Computed values

Q: What does DFT-PBE give for CuAl [P4/mmm, #123] (remark: doubtful: it includes the strain energy of another functional's geometry)?
A: The mixing energy relative to Al and Cu in the Fm-3m structure is -156.6 meV per atom.